Calculated properties

crystal  space group  method  volume-normalized absorption cross section of a small nanosphere in water (400–700 nm) [μm²/μm³]  volume-normalized absorption cross section of a small nanosphere in water (700–1350 nm) [μm²/μm³]
Sr2Rh2Si  C2/c  r2SCAN meta-GGA  20  5.2
La2RhPd3As4  P-4m2  r2SCAN meta-GGA  18  7.6
Ca2AgAuP2  P-6m2  r2SCAN meta-GGA  9.1  1.7
SrPdCuAl5  Imm2  r2SCAN meta-GGA  12  5.6
PbPd2O4  I41/a  r2SCAN meta-GGA  17  3.3
Ag2As3Se6  C2/m  r2SCAN meta-GGA  5.7  2.5
ScPtGaSi  Amm2  r2SCAN meta-GGA  12  4.2
Sr2Cu6GaAl  R-3m  r2SCAN meta-GGA  30  4.5
Ti6NbIr5  Cmmm  r2SCAN meta-GGA  11  3.3
Ba2Au2SbAs  P-6m2  r2SCAN+rVV10  14  2.4
NaSr2  I4/mmm  r2SCAN meta-GGA  97  5.3
V4Cr3Pt  P4/mmm  r2SCAN meta-GGA  8.1  3.9
Ba5Pt2Ag  I4/mcm  r2SCAN meta-GGA  31  8.6
Ca3MgPt3  Cmcm  r2SCAN meta-GGA  25  7.2
SrZn5  Pnma  r2SCAN meta-GGA  12  5.1
MgAg2In2  P-3m1  r2SCAN meta-GGA  8.3  4.7
CuInAl  P4/nmm  r2SCAN meta-GGA  8.7  5.2
Ag4Zn5Ga2  C2/m  r2SCAN meta-GGA  8.1  2.2
Co2Ir  P6/mmm  r2SCAN meta-GGA  9.3  3.4
Cu9Ga2Al  P4/mmm  r2SCAN meta-GGA  24  1.4
YMgZn  P-62m  r2SCAN meta-GGA  22  4.6
SrLa5Se6  C2/m  r2SCAN+rVV10  26  27
Sr3MgPt8  R3m  r2SCAN meta-GGA  19  5.0
Hf2ZnGe  P21/m  r2SCAN meta-GGA  15  7.7
Y2IrCuC  P4/mmm  r2SCAN meta-GGA  17  8.0
HfMn2Al5  I4/mmm  r2SCAN meta-GGA  12  4.2
Sr3Sc2In9  Immm  r2SCAN meta-GGA  14  4.8
Ba2AgGa4Si3  P-4m2  r2SCAN meta-GGA  13  4.7
ScZr2In  P4/mmm  r2SCAN meta-GGA  19  4.1
Hf2MnZn  P4/mmm  r2SCAN meta-GGA  15  5.8
Y5ZrIr6  Cmmm  r2SCAN meta-GGA  21  4.9
Ca2Ag5Zn12  R-3m  r2SCAN meta-GGA  17  2.2